Calculations on tetragonal KLaSe₆Sn₂ (P4/mmm) with PET-OMAD-S (machine-learned potential) yield an elastic stiffness constant C11 of 42.53 GPa, an elastic stiffness constant C12 of 57.60 GPa, an elastic stiffness constant C13 of 28.25 GPa, an elastic stiffness constant C33 of 73.04 GPa and an elastic stiffness constant C44 of 5.67 GPa.
Calculations on trigonal Se₈SnTi₂V (P-3m1) (fixed Hf₂VSnSe₈ cell) with LDA yield a DOS near E_F (about ±0.4 eV) of 0.554 states/eV per atom, a highest spin moment of any atom of 0.000 μB and a spin polarisation in the vicinity of the Fermi level of 34.93 %.
With Tersoff (force field), we obtain for orthorhombic Ge₃Si₁₁ (Imm2) (under uniaxial strain of +1.5% in the [100] direction) a mean atomic volume of 21 Å³ per atom.
Calculations on orthorhombic AlB₂N₂P (Imm2) (ε_biax = -1.2% in the (001) plane) with SevenNet-l3i5 (machine-learned potential) yield a mean atomic volume of 13 Å³ per atom.
Calculations on trigonal ordered Ga₀.₈₇₅Al₀.₁₂₅N (P3m1) (ε_biax = -2% in the (0001) plane) with GFN1-xTB (tight binding) yield a mean atomic volume of 12 Å³ per atom.
With r2SCAN+D3(BJ), we obtain for Janus SSeSn an average ε_∞ of 8.862.
Calculations on tetragonal C₃Si₂Sn (I-4m2) with PBEsol yield a lattice parameter a of 3.231 Å, a unit-cell edge length c of 13.82 Å, a volumetric mass density of 4.855 g/cc, an average nearest-neighbor distance ⟨d_NN⟩ of 1.947 Å, a shortest C–X distance (X in the first shell) of 1.906 Å and a longest C–X distance (X = first-shell neighbor) of 2.133 Å.
With PBEsol, we obtain for orthorhombic HfTa₃ (Cmmm) a DOS near E_F (about ±0.2 eV) of 1.476 states/eV per atom.
With HSEsol, we obtain for wurtzite GaN (P6₃mc) a calculated direct gap E_g,dir of 2.925 eV. In experiments on it, the band gap is 3.4 eV (hexagonal).
Calculations on orthorhombic Li₂O₂Pt (Immm) with r²SCAN yield a Debye characteristic temperature from elastic data of 380.0 K.
Calculations on monoclinic NbSi₄Ti (C2/m) (ε_biax = +0.75% in the (001) plane) with PET-OMat-S (machine-learned potential) yield a mean atomic volume of 15 Å³ per atom.
With PBEsol, we obtain for tetragonal Al₃As₂Sb (I-4m2) (remark: doubtful) an average ε_∞ of 10.72.